At the MACE-MPA-0+D3(BJ) (machine-learned potential) level, PtN2O2 (R-3m) (remark: doubtful: it relaxed to a cell whose proportions differ from the given one's by over 8%) shows a cell volume per atom of 14.7 A^3/atom.
According to r2SCAN+D3(BJ), face-centered cubic Ar (remark: doubtful: two programs disagree under rVV10) has a cell volume per atom of 37.2 A^3/atom.
At the rVV10 level, the hafnium zirconium vanadium telluride HfZrVTe6 (R3, no. 146) shows a cell volume per atom of 29.8 A^3/atom.
At the SCAN+rVV10 level, In4BP5 (I-4m2, no. 119) shows a cell volume per atom of 22.2 A^3/atom.
At the PET-OMat-S (machine-learned potential) level, Zr2CrTi2Mn (Cmcm) shows a cell volume per atom of 16.7 A^3/atom.
At the r2SCAN meta-GGA level, intermetallic Hf5ZrRh4 (P4/mmm, no. 123) shows a cell volume per atom of 18.1 A^3/atom.
At the DFT (PBEsol) level, Ga5N2PAs2 (R3m) shows a cell volume per atom of 17.4 A^3/atom.
According to r2SCAN meta-GGA, BiAsSe3 (P21/m) has a cell volume per atom of 27.8 A^3/atom.
According to DFT (PBEsol), CdSnAsP (C2, no. 5) has a cell volume per atom of 26.5 A^3/atom.
According to HSE06 hybrid DFT, cubic Mg2Ge ((111) plane strained biaxially by -1%) has a cell volume per atom of 21.4 A^3/atom.
At the DFT (PBEsol) level, Eu2CN2O2 (P-3m1, no. 164) shows a cell volume per atom of 14.5 A^3/atom.
According to DFT (PBEsol), Ta10Si6C (P-31m, no. 162) has a cell volume per atom of 14.9 A^3/atom.
According to PET-OMat-S (machine-learned potential), the cobalt molybdenum silicide CoMo2Si2 (C2/m, no. 12) has a cell volume per atom of 13.4 A^3/atom.
At the MACE-MPA-0 (machine-learned potential) level, TiPt7 (I4/mmm) shows a cell volume per atom of 15.4 A^3/atom.
According to rVV10, C3H9IGe (P21/m, no. 11) has a cell volume per atom of 12.7 A^3/atom.
At the HSE06 hybrid DFT level, intermetallic CaLaFe4Pb4 (P4/mmm, no. 123) shows a cell volume per atom of 24.5 A^3/atom.
According to MACE-MPA-0 (machine-learned potential), Pt2PdTeSe5 (Cm, no. 8) (remark: doubtful: it relaxed to a cell whose proportions differ from the given one's by over 8%) has a cell volume per atom of 23.2 A^3/atom.
At the r2SCAN meta-GGA level, the barium bismuth iodide Ba4BiI5 (Immm, no. 71) shows a cell volume per atom of 49.8 A^3/atom.
According to DFT (PBEsol), Al3BNP3 (Cm, no. 8) ((010) plane strained biaxially by +1%) has a cell volume per atom of 15.8 A^3/atom.
According to DFT (PBEsol), the magnesium scandium platinum germanide MgScPt4Ge2 (Amm2, no. 38) has a cell volume per atom of 16.2 A^3/atom.
According to r2SCAN meta-GGA, Ag5Al4 (I4/mmm) has a cell volume per atom of 16.4 A^3/atom.
At the PET-OMAD-S (machine-learned potential) level, the cesium niobium oxide Cs3NbO4 (Imm2, no. 44) ((001) plane strained biaxially by +0.75%) shows a cell volume per atom of 25.8 A^3/atom.
According to DFT (PBEsol), YInTeSe (R3m, no. 160) has a cell volume per atom of 29.6 A^3/atom.
At the SevenNet-l3i5 (machine-learned potential) level, Sr2AgAuO4 (C2/m) shows a cell volume per atom of 16.3 A^3/atom.